With HISS + transition-state theory with a kT/h prefactor, we obtain for an intact N site in the near-interface region of Si4O5N2 on Si(001) (0.1 Å into the amorphous Si4O5N2 from interface 2, total charge +1, reaction: H in a bond of the channel → H on the interface's N) (remark: one path at one site in one model; the reactants have a lower arrangement; not checked against measurements) a log10 of the zero-point-corrected forward rate per second (at 125 °C) of -6.9 and a log10 of the zero-point-corrected forward rate per second (at 400 °C) of 1.4.

With HSE06 + transition-state theory with a kT/h prefactor, we obtain for a trivalent silicon center bonded to one Si and two O atoms near the interface in SiO2-covered Si0.75Ge0.25(110) strained to match Si (1.4 Å into the amorphous SiO2 from interface 1, total charge -1, reaction: Si-H → H in one of that atom's back bonds) (remark: one path at one site in one model; the bonds that change differ from those named; the reactants have a lower arrangement; this method missed its lab check) a log10 of the zero-point-corrected forward rate per second (at 125 °C) of 10.5 and a log10 of the zero-point-corrected forward rate per second (at 400 °C) of 11.7.

With RPBE + transition-state theory with a kT/h prefactor, we obtain for a germanium dangling bond back-bonded to three oxygen atoms near the interface of GeO2 with Ge(110) (2.0 Å into the amorphous GeO2 from interface 2, total charge 0, reaction: Ge• + H2 → Ge-H + H) (remark: one path at one site in one model; an end point may not be fully relaxed; not checked against measurements) a log10 of the zero-point-corrected forward rate per second (at 125 °C) of -5.2 and a log10 of the zero-point-corrected forward rate per second (at 400 °C) of 2.4.

Calculations on an O vacancy near the interface of HfO2/SiO2 on Si(001) (model 2) (2.6 Å into the amorphous SiO2 from interface 1, the upper (001) face of Si against SiO2, total charge 0, reaction: Si-Si + H2O → Si-OH + H-Si) with HISS + transition-state theory with a kT/h prefactor (remark: one path at one site in one model; may include a change elsewhere in the stack; not checked against measurements) yield a log10 of the zero-point-corrected forward rate per second (at 125 °C) of 0.8, a log10 of the zero-point-corrected forward rate per second (at 400 °C) of 6.0, a log10 of the zero-point-corrected reverse rate per second (at 125 °C) of -34.1 and a log10 of the zero-point-corrected reverse rate per second (at 400 °C) of -14.7.

With HISS + transition-state theory with a kT/h prefactor, we obtain for an O vacancy near the interface of nitrided SiO2 on the polar faces of 4H-SiC (2.1 Å into the amorphous SiO2 from interface 1, the Si face, (0001), of 4H-SiC against nitrided SiO2, total charge +1, reaction: Si-H-Si → Si-Si + H on a nearby anion) (remark: one path at one site in one model; not checked against measurements) a log10 of the zero-point-corrected forward rate per second (at 125 °C) of -23.3, a log10 of the zero-point-corrected forward rate per second (at 400 °C) of -8.3, a log10 of the zero-point-corrected reverse rate per second (at 125 °C) of -2.6 and a log10 of the zero-point-corrected reverse rate per second (at 400 °C) of 3.9.

Calculations on near-interface V_O, monoclinic HfO2(001) on amorphous SiO2 (2.6 Å into the monoclinic HfO2 from interface 2, total charge +1, reaction: H in the O vacancy → the vacancy + H on a nearby anion) with r2SCAN + transition-state theory with a kT/h prefactor (remark: one path at one site in one model; not checked against measurements) yield a log10 of the zero-point-corrected forward rate per second (at 125 °C) of -31.3, a log10 of the zero-point-corrected forward rate per second (at 400 °C) of -13.0, a log10 of the zero-point-corrected reverse rate per second (at 125 °C) of 9.7 and a log10 of the zero-point-corrected reverse rate per second (at 400 °C) of 11.2.

Calculations on a •Si≡O_3 centre near the Si(111)/SiO2 interface (model 2) (1.2 Å into the amorphous SiO2 from interface 1, total charge 0, reaction: Si• + H2 → Si-H + H) with RPBE + transition-state theory with a kT/h prefactor (remark: one path at one site in one model; the same calculation in HSE06 missed its lab check) yield a log10 of the zero-point-corrected forward rate per second (at 125 °C) of 7.7 and a log10 of the zero-point-corrected forward rate per second (at 400 °C) of 10.0.

With RPBE + transition-state theory with a kT/h prefactor, we obtain for a Si dangling bond (backed by three Si) near the interface of HfO2 on Si(001) (0.6 Å into the Si from interface 1, the upper (001) face of Si against HfO2, total charge 0, reaction: Si-H → bare Si + H on a nearby anion) (remark: one path at one site in one model; the same calculation in HSE06 missed its lab check) a log10 of the zero-point-corrected forward rate per second (at 125 °C) of 3.7 and a log10 of the zero-point-corrected forward rate per second (at 400 °C) of 7.7.